Computed values

| formula | space group | system | method | remark | result | experimental value |
|---|---|---|---|---|---|---|
| scandium tantalum oxide ScTaO₄ | Cmmm | +1.6% isotropic strain within the (001) plane | MACE-MPA-0+D3(BJ) (machine-learned potential) | - | volume 12 Å³ per atom | - |
| CuAu-ordered Ga₀.₅Al₀.₅N | - | - | HSE06@PBE | - | calculated band gap 3.9 eV | - |
| ordered Hf₀.₆Zr₀.₄N | Immm | uniaxial [010] strain of -4.5% | DFT-PBEsol | - | longest distance from Hf to its first shell of neighbours 2.284 Å; mean transverse strain 0.741 % | - |
| ordered Cd₀.₅Zn₀.₅Se | P3m1 | +1% isotropic strain within the (0001) plane | WC | without LO-TO splitting | highest zone-center phonon frequency 211 cm⁻¹ | - |
| InGaAl4N6 | Cm | - | DFT-PBEsol | - | mean electron effective mass 0.24 electron masses | - |
| ZrNCl | - | two-dimensional (2D) nanosheet, in-plane uniaxial ε = +0.75%, ⊥ shortest lattice translation | DFT-r2SCAN | - | calculated smallest direct gap 2.433 eV | - |
| ZrTaSiGe | Pmm2 | - | PET-MAD-S 1.6 (machine-learned potential) | without LO-TO splitting | highest zone-center phonon frequency 361 cm⁻¹ | - |
| ScInSe₂Te | R3m | - | PET-OMat-S+D3(BJ) (machine-learned potential) | - | volume 26 Å³ per atom | - |
| bronze-phase TiO₂ | - | -3% isotropic strain within the (001) plane | GFN1-xTB (tight binding) | doubtful | hole mass (harmonic mean over directions) 2.803 m_e | unstrained TiO2 (anatase, I41/amd): hole mass = 0.8 m_e |
| ordered Hf₀.₇₅Zr₀.₂₅O₂ | P4̄m2 | +1.6% isotropic strain within the (100) plane | DFT-PBEsol | - | volume 11 Å³ per atom | - |
| diamond cubic Si | - | - | GFN1-xTB (tight binding) | - | Vickers hardness (empirical estimate) 7.065 GPa; longitudinal speed of sound in a polycrystal 8.306 km/s; transverse speed of sound in a polycrystal 4.696 km/s; elastic Debye temperature 555.1 K | microindentation hardness = 1150 kgf/mm², longitudinal speed of sound = 9.04 km/s, transverse speed of sound = 5.4 km/s, Debye temperature = 647 K (calorimetric, low-temperature limit, T to 0 K) |
| GaAl₂PAs₂ | Cm | biaxially strained by -2.25% in the (001) plane, cell otherwise fixed | AM05 | - | hole mass (harmonic mean over directions) 0.244 m_e | - |
| tantalum vanadium molybdenum oxide TaV₂MoO₆ | R3 | - | DFT-PBEsol | doubtful | net magnetic moment 0.3 μB per atom | - |
| MnFeCo₃Ni₃ intermetallic | P4mm | - | MACE-MPA-0 (machine-learned potential) | without LO-TO splitting | highest zone-center phonon frequency 244 cm⁻¹ | - |
| lanthanum yttrium lutetium oxide LaY₂LuO₆ | Pm | - | HSE06@PBE | - | calculated smallest direct gap 5.957 eV | - |
| Gd₂AuP₂As | Pnma | - | PBE+U | - | net magnetic moment 0.0 μB per atom | - |